{"formula": "(100) TiGeO4 surface", "sg": "Cmmm", "case": "9.6 Å film", "xc": "PW91", "IP [eV]": 7.52}
{"formula": "CdI2-type hafnium diselenide", "case": "free-standing 2D crystal, 4 layers", "xc": "LDA", "IP [eV]": 5.53}
{"formula": "(11-20) GaAlInP3 surface", "sg": "P3m1", "case": "7.9 Å film", "xc": "GGA-PBE", "IP [eV]": 5.47}
{"formula": "GaAlO3", "sg": "R-3", "case": "(11-20) surface, 4.9 Å film", "xc": "GGA-PBE", "IP [eV]": 6.75}
{"formula": "Hf2Zr2S4TeSe3", "case": "free-standing 2D crystal", "xc": "HSE06", "IP [eV]": 5.98}
{"formula": "(11-20) SnZnSeTe surface", "sg": "R3m", "case": "4.1 Å film", "xc": "GGA-PBE", "IP [eV]": 5.14}
{"formula": "(11-20) Cd2ZnS2Se surface", "sg": "P3m1", "case": "4.1 Å film", "xc": "HSE06@PBE", "IP [eV]": 6.65}
{"formula": "(010) SnSi2Ge3 surface", "sg": "Imm2", "case": "12.1 Å film, hydrogen-capped", "xc": "PBE0@PBE", "IP [eV]": 4.84}
{"formula": "(001) scheelite-type silver perrhenate surface", "case": "11.3 Å film", "xc": "HSE06@PBE", "IP [eV]": 8.43}
{"formula": "LiGe2N3", "sg": "Cmc21", "case": "(110) surface, 4.8 Å film", "xc": "HSE06+D3(BJ)", "IP [eV]": 6.13}
{"formula": "(100) titanium dioxide-B surface", "case": "17.3 Å film", "xc": "GGA-PBEsol", "IP [eV]": 7.53, "observed": "TiO2 (anatase, I41/amd): ionisation energy 7.3 eV (valence band maximum relative to vacuum)"}
{"formula": "(100) Mg5SSe3Te surface", "sg": "Imm2", "case": "4.3 Å film", "xc": "AM05", "IP [eV]": 5.58}
{"formula": "(001) alpha-cristobalite silica surface", "sg": "P41212", "case": "5.2 Å film", "xc": "GGA-PBEsol", "IP [eV]": 7.93, "observed": "SiO2 (amorphous): ionisation energy 9.4 eV"}
{"formula": "HfSeS", "case": "free-standing 2D crystal", "xc": "HSEsol", "IP [eV]": 6.43}
{"formula": "SiSSe", "sg": "P3m1", "case": "free-standing 2D crystal, 2 layers", "xc": "PBE+D3(BJ)", "remark": "doubtful", "IP [eV]": 5.33}
{"formula": "ordered In0.5Ga0.5Se", "case": "free-standing 2D crystal", "xc": "revPBE+D3(BJ)", "remark": "doubtful", "IP [eV]": 5.92}